## alpha-quartz SiO2 in P3221, complex of a vacancy on the oxygen sublattice and sulfur at the oxygen position (V_{O}–S_{O}), charge -1, spin 1/2, about C1 symmetry, nucleus: Si with 4 O at 1.58 to 1.62 Å, 5.18 Å from the atom with the most spin
DD-PBE0 on HSE06 geometries results
remark: a lower, rearranged state exists
net spin on the atom (in its Voronoi cell): 0.006 electrons

## SiO2/4H-SiC(1-100), C atom (bonded to 3 Si at 1.79 to 1.80 Å; 1.7 Å from the defect's centre; 0.4 Å into the 4H-SiC from the interface) at interstitial H (charge -1; 1.2 Å into the amorphous SiO2 from the interface) in a stack
hybrid DFT (HSE06) results
remark: one small model of the interface; its carriers may lie in a trap of the stack's own; the H stays a proton, with its electrons on the stack's own atoms
intrinsic-atomic-orbital (IAO) charge of C (ground state): -1.22 e

## Se-doped monoclinic HfO2 (P21/c) with Se on 6.25% of anion sites, Hf32O60Se4 supercell, zero stress
r²SCAN+rVV10 results
remark: not checked against measurements
Hill bulk modulus: 167 GPa
Hill shear modulus: 84 GPa

## intermediate in the aqueous cleavage of the Si-C bond of SiF3-CH2Si(OH)3 (a cluster model of SiC or SiCO) by acid hydrolysis with H3O⁺, 3 further explicit waters, etchant at 1 mol/L, associative path; at this point: adduct
B3LYP-D4/C-PCM results
Si-C distance (bond to the leaving group): 1.878 Å
Si-O distance (new bond): 1.700 Å
angle between the new bond and the bond to the leaving group: 127 degrees

## gallium arsenide GaAs, complex of a vacancy on the gallium sublattice and boron at the gallium position (V_{Ga}–B_{Ga}), charge 0, spin 3/2, about Cs symmetry, nucleus: As with 3 Ga at 2.45 to 2.46 Å, 4.33 Å from the atom with the most spin
hybrid DFT (HSE06) results
remark: the ground state is unsure
net spin on the atom (in its Voronoi cell): 0.571 electrons
net s spin on the atom (in its PAW sphere): 0.020 electrons
net p spin on the atom (in its PAW sphere): 0.280 electrons

## V2N in P-31m, interstitial Rh
optB86b-vdW on r²SCAN geometries results
remark: not checked against measurements
solution energy (against bulk Rh): 4.29 eV

## m-HfO2, complex of tin at the hafnium position and carbon at the oxygen position (Sn_{Hf}–C_{O}), O site in a shell of 3 Hf, mean radius 2.08 Å, charge states +3 and +2 with net moments of 1 μB and 0 μB respectively
DFT (r2SCAN) results
remark: it has rearranged away from the named sites; one charge is never the lowest (negative U); the host also self-traps holes; such barriers missed their lab check, and real ones can be far lower
classical capture barrier from the configuration-coordinate curves (hole capture at charge +2): 0.04 eV
Marcus capture barrier (hole capture at charge +2): 0.01 eV

## aluminum nitride AlN, complex of titanium at the aluminum position and lithium at the aluminum position (Ti_{Al}–Li_{Al}), charge 0, spin 1/2, about Cs symmetry, nucleus: Li with 4 N at 1.94 to 2.34 Å, part of the defect, 2.34 Å from the atom with the most spin
r²SCAN on HSE06 geometries results
isotropic ⁷Li hyperfine coupling a: -8.34 MHz
axial ⁷Li hyperfine coupling b (A∥ = a + 2b): 2.47 MHz
quadrupole coupling eQVzz/h of ⁷Li: -0.36 MHz
net spin on the atom (in its Voronoi cell): 0.021 electrons

## the gas-phase silylation Ta(N(CH3)2)5 + SiH2Cl2 → Ta(N(CH3)2)4(SiHCl2) + HN(CH3)2
transition-state theory with Eckart tunneling on r²SCAN-D4//ωB97X-D3(BJ) results
remark: not checked against measurements
log10 of the rate constant in cm³ molecule⁻¹ s⁻¹ (100 °C, high-pressure limit): -29.6
log10 of the rate constant in cm³ molecule⁻¹ s⁻¹ (200 °C, high-pressure limit): -26.8
log10 of the rate constant in cm³ molecule⁻¹ s⁻¹ (300 °C, high-pressure limit): -25.0
log10 of the rate constant in cm³ molecule⁻¹ s⁻¹ (400 °C, high-pressure limit): -23.6

## gas-phase ligand exchange between Ta(CH3)Cl4 and Al(CH3)3 to form Ta(CH3)2Cl3 and Al(CH3)2Cl
r²SCAN-D4//ωB97X-D3(BJ) results
remark: not checked against measurements
reaction enthalpy at 298 K: -31.6 kJ/mol

## β-Si3N4(0001) with 6.0 NH2 and 6.0 NH per nm², band of the rock of NH2 bonded to Hf and Si (mixed with the twist of NH2 bonded to Hf and Si; one mode per cell) at the reacting site before the step N-HfCl3* + N2H4 → N-HfCl2(NHNH2)* + HCl (earlier: HfCl4 binds at N-H and loses Cl as HCl), 1.5 nm² cell
DFT-PBEsol results
remark: not checked against measurements; less sure, as it couples to atoms that were held; rough, from few k-points
infrared intensity (per cell, summed over both in-plane directions): 150 km/mol

## amorphous In-Ga-Zn oxide (In:Ga:Zn = 2:3:1), O atom (of a hydroxyl; neighbours Ga at 1.90 Å (which has 4 O), In at 2.24 Å (6 O), In at 2.57 Å (4 O); H at 0.989 Å; 0.99 Å from the defect) at interstitial H (charge -1; as a hydroxyl; nearest metals Ga at 2.4 Å, Ga at 2.8 Å, Zn at 2.8 Å, In at 2.9 Å and In at 3.1 Å)
LAK ΔSCF on r²SCAN geometries results
remark: a learned potential made the glass; it may ionize in a larger cell; metals trap two of the electrons, and in HSE06 such forms are almost never as stable as charge +1; includes a lasting rearrangement of the glass; without the cell's charged background, about 0.2 eV higher per unit of positive charge
core-level O 1s binding-energy shift (relative to its element's mean in the defect-free film): 1.67 eV

## Zn diffusion along the coincident-site Mo(110)/Si3N4(0001) heterointerface (β-Si3N4), surface cell ratio 15:2, misorientation 19.5°, ε1 = 3.6% and ε2 = 1.5% in Si3N4
DFT (r2SCAN) results
remark: this method missed its lab check; an idealized interface
migration barrier of the pair of substitutional Zn and a vacancy on Mo sites (along [-111]): 2.86 eV
migration barrier of the pair of substitutional Zn and a vacancy on Mo sites (along [1-12]): 2.86 eV
migration barrier of the Zn interstitial or interstitialcy (along [-111]): 3.01 eV
migration barrier of the Zn interstitial or interstitialcy (along [1-12]): 3.01 eV

## amorphous 4:1:1 indium-gallium-zinc oxide, In atom (neighbours O at 2.14, 2.21, 2.21, 2.21, 2.28 and 2.29 Å; nearest metal Ga at 3.05 Å; 3.4 Å from the defect) at interstitial H (charge +1; as a hydroxyl; nearest metals Zn at 2.3 Å, Ga at 2.5 Å, In at 2.6 Å, In at 3.4 Å and In at 3.4 Å)
LAK ΔSCF on r²SCAN geometries results
remark: not checked against measurements; a learned potential made the glass; includes a lasting rearrangement of the glass; without the cell's charged background, about 0.2 eV higher per unit of positive charge
core-level In 3d binding-energy shift (relative to its element's mean in the defect-free film): 0.14 eV

## CdTe (F-43m) with Cu on 6.25% of the Cd sites (9.0×10²⁰ cm⁻³), periodic array of neutral dopants, at the undoped r2SCAN+rVV10 lattice
DFT (r2SCAN) results
remark: the same calculation in HSE06 missed its lab check
change from spin-orbit coupling in the optical effective mass (undoped host with as many holes in rigid bands): 15 %

## 180° domain wall on (100) in polar orthorhombic (Pca21) Hf0.5Zr0.5O2, with the tetragonal pattern kept and the polar layers shifted by half a cell, cations ordered in planes that alternate along a
LDA on r²SCAN+rVV10 geometries results
remark: not checked against measurements; the functionals may have ended in unlike forms of the wall
wall energy: 473.6 mJ/m²